Calculated properties

With r²SCAN ΔSCF on r²SCAN+rVV10 geometries, we obtain for an O atom (bonded to C, and to Hf of the surface) of intact adsorbed CO2 on clean (001)-oriented monoclinic HfO$_2$ surface (surface concentration Γ = 0.95 nm⁻²) (remark: its lab check passed, but had no case like this; the surface is metastable, as it has a lower form) a BE(O 1s) relative to E$_{vac}$ of the surface prior to adsorption (single-line experimental calibration) of 538.04 eV, an O 1s relative binding energy (substrate line set to zero) of 2.00 eV, an O 1s core-level shift excluding final-state screening, relative to the same line of the substrate of 0.89 eV and a final-state (screening) contribution to the O 1s binding energy shift from the substrate line of 1.11 eV.